According to r²SCAN, Nb₄SiBi₂ (space group I4/mcm) (remark: metallic, and in good metals electrons carry most of the heat) has a bulk over shear modulus of 1.65, a longitudinal sound speed of 4.72 km/s, a transverse sound speed of 2.73 km/s, a mean sound speed of 3.03 km/s, a Debye temperature of 332 K and a minimum lattice thermal conductivity of 0.77 W/(m K). According to r2SCAN+SOC, SrNb₂O₆ (space group P-31m) has a valence spin splitting of 0.00 meV, a valence spin splitting coefficient α of 0.00 eV Å, a conduction spin splitting of 0.00 meV and a conduction spin splitting coefficient α of 0.00 eV Å. At the r²SCAN level, Ca₇V₃N₉ (space group P2₁/m) shows an electron mass (along b) of 0.71 m_e, an electron mass (at 7° from [10−1]) of 1.1 m_e and an electron mass (at 27° from the normal to the bc plane) of 1.4 m_e. According to r²SCAN, Sr2Pt2In3Sn (space group Cm) has an interband ε2 (3 eV) of 11 and an interband ε2 (5 eV) of 4.9. At the r²SCAN level, Sc₃Mg₂ (space group P4/mmm) shows a unscreened plasma energy of free electrons of 2.45 eV, a least unscreened plasma energy over polarisations of 1.02 eV, a lowest plasmon of 12.12 eV, a plasmonic quality −ε1/ε2 at 633 nm of 0.03, a sunlight absorbed by an opaque piece of 43 % and a daylight through a 10 nm film of 27 %. At the r²SCAN level, Pt2Bi (space group C2/m) shows a mean Bader basin volume (Pt) of 19.1 Å³ and a mean Bader basin volume (Bi) of 24.7 Å³. At the HSE06 level, K₂Pb(SeO₄)₂ (space group R-3m) shows a calculated least direct gap of 5.73 eV, a calculated band gap with spin-orbit coupling of 4.90 eV and a calculated least direct gap with spin-orbit coupling of 5.29 eV. At the r²SCAN level, Sc4Ru2RhGa (space group R-3m) (remark: metallic, and in good metals electrons carry most of the heat) shows a bulk over shear modulus of 2.77, a longitudinal sound speed of 5.41 km/s, a transverse sound speed of 2.67 km/s, a mean sound speed of 3.00 km/s, a Debye temperature of 348 K and a minimum lattice thermal conductivity of 0.91 W/(m K).